Simulation summary

RPBE on rescaled r²SCAN geometries gives a substrate-free layer, 0.71 nm thick, parallel to the (111) plane of silver (Ag) [#225] (3 atomic layers) a N(E_F) of 0.306 states/(eV atom).